[r2SCAN on HSE06 geometries] hafnium(IV) oxide (Pca2₁, #29), O–H complex (Oᵢ–Hᵢ), charge 0, spin 1/2, about C1 symmetry, nucleus: Hf with 7 O at 2.09 to 2.21 Å, 3.6 Å from the atom with the most spin (remark: this charge is never the stable one; the electron may be partly the host's own; the isotropic part lacks core polarization): isotropic ¹⁷⁷Hf hyperfine coupling a = -12.7 MHz, axial ¹⁷⁷Hf hyperfine coupling b (A∥ = a + 2b) = 0.72 MHz
[DD-PBE0 on HSE06 geometries] zircon-type hafnium(IV) silicate, vacancy–vacancy complex (V_O–V_O), charge -1, spin 1/2, about C1 symmetry, nucleus: Hf with 7 O at 2.11 to 2.28 Å, 3.49 Å from the atom with the most spin (remark: hardly checked against measurements for such a metal; this charge is never the stable one; the orbital term is left out, and may be large; the isotropic part lacks core polarization): isotropic ¹⁷⁷Hf hyperfine coupling a = 44.0 MHz, axial ¹⁷⁷Hf hyperfine coupling b (A∥ = a + 2b) = 5.01 MHz
[r2SCAN on HSE06 geometries] ordered Hf₀.₅Zr₀.₅O₂ (Pc, #7), H–vacancy complex (Hᵢ–V_O), polar orthorhombic phase, Hf and Zr in alternate (001) planes, charge -2, spin 1/2, on the O site with 1 Hf and 2 Zr at a mean 2.11 Å, about C1 symmetry, nucleus: Hf with 7 O at 2.02 to 2.28 Å, 3.39 Å from the atom with the most spin (remark: hardly checked against measurements for such a metal; the isotropic part lacks core polarization): isotropic ¹⁷⁷Hf hyperfine coupling a = -6.20 MHz, axial ¹⁷⁷Hf hyperfine coupling b (A∥ = a + 2b) = -0.54 MHz